Computed values

- Ti4Fe3Pd4Sn4 (#215): DFT (r2SCAN) elastic shear modulus 51 GPa, E 136 GPa
- iron digermanide (#225), (211) slab: DFT (r2SCAN) work function Φ 4.74 eV
- NiPd2Zn (#123): r2SCAN+DMFT at 600 K with a fixed double counting, paramagnetic paramagnetic DMFT band gap 0.0 eV
- Cu3ZnO4 (P-4m2): DFT (r2SCAN) mass density 6.03 g/cm3, energy relative to competing phases 31 meV atom⁻¹, energy of cohesion 4.02 eV per atom
- Ti2MnGa5 (#123): DFT (PBEsol) elastic shear modulus 80 GPa, E 197 GPa
- LiInSnSe4 (I212121), (010) surface: DFT (r2SCAN) E_surf 0.37 J/m^2
- BiMoO3 (#14): r2SCAN+rVV10 (remark: the magnetic order is undecided) largest atom-resolved magnetic moment 0.24 Bohr magnetons, saturation magnetization 0.02 T, magnitude of the spin polarization at the Fermi level 16 %, energy of the lowest non-ferromagnetic order relative to the ferromagnetic state 0.0 meV per magnetic atom
- MgGaCl3 (#161): DFT (r2SCAN) volume 23.9 Å³/atom